r2SCAN+rVV10 predicts that RbKTe2 in P-62m has an electron density of states mass of 2.5 m_e, an effective density of conduction states at 300 K of 1e+20 per cm³, a distance to the next conduction band of 0.00 eV, a hole mass of 1.4 m_e, a hole density of states mass of 2.4 m_e and an effective density of valence states at 300 K of 9.5e+19 per cm³. DFT (r2SCAN) predicts that Sr2(CN2)Cl2 in C2/m has an electron density of states mass of 0.50 m_e, an effective density of conduction states at 300 K of 8.9e+18 per cm³, a distance to the next conduction band of 0.66 eV, a hole mass of 3.8 m_e, a hole density of states mass of 7.6 m_e and an effective density of valence states at 300 K of 5.3e+20 per cm³. DFT (r2SCAN) predicts that CsNa₃(NO₃)₄ in R32, #155 has an electron density of states mass of 2.9 m_e, an effective density of conduction states at 300 K of 1.2e+20 per cm³, a distance to the next conduction band of 0.30 eV, a hole density of states mass of 33 m_e, an effective density of valence states at 300 K of 4.8e+21 per cm³ and a distance to the next valence band of 0.44 eV. DFT (r2SCAN) gives Cs₄As₂O₇ in C2, #5 an electron density of states mass of 0.48 m_e, an effective density of conduction states at 300 K of 8.4e+18 per cm³, a distance to the next conduction band of 1.69 eV, a hole mass of 16 m_e, a hole density of states mass of 13 m_e and an effective density of valence states at 300 K of 1.1e+21 per cm³.